compound  symmetry  method  result
OsCs2Br5Cl  I4mm  r2SCAN+rVV10  distance to the next valence band of its spin 0.44 eV
PdCuCl4  P-1  r2SCAN+rVV10  distance to the next valence band of its spin 0.00 eV
V3SrO7  Pmmn  r2SCAN+U  distance to the next valence band of its spin 0.08 eV
CrKFr2F6  Fm-3m  r2SCAN+U  distance to the next valence band of its spin 0.00 eV; distance to the valence top of the other spin 2.21 eV
MnCa6N5  P63/mcm  r²SCAN  distance to the next valence band of its spin 0.00 eV
NH4FeCl3  P1  r2SCAN+U+rVV10  distance to the next valence band of its spin 0.53 eV
TaEuNaKO5  P4/nmm  r²SCAN  distance to the next valence band of its spin 0.00 eV
NpCa2K2O6  C2/m  r²SCAN  distance to the next valence band of its spin 0.97 eV; distance to the valence top of the other spin 0.84 eV
La2Co2O5  Pnma  r2SCAN+U  distance to the next valence band of its spin 0.00 eV
Ca6EuO(PO4)4  R-3m  r²SCAN  distance to the next valence band of its spin 0.01 eV
CeBa2NaS4  P2/m  r2SCAN+rVV10  distance to the next valence band of its spin 1.45 eV; distance to the valence top of the other spin 1.49 eV
Mn8O13F3  Pm  r2SCAN+U  distance to the next valence band of its spin 0.37 eV
PbHgPuBr6  P312  r2SCAN+rVV10  distance to the next valence band of its spin 0.11 eV
VSnTlBr6  P312  r2SCAN+U+rVV10  distance to the next valence band of its spin 0.10 eV
FeRb2Cl4  I4/mmm  r2SCAN+U+rVV10  distance to the next valence band of its spin 0.84 eV
Pu2NaBr6  R3  r2SCAN+rVV10  distance to the next valence band of its spin 0.27 eV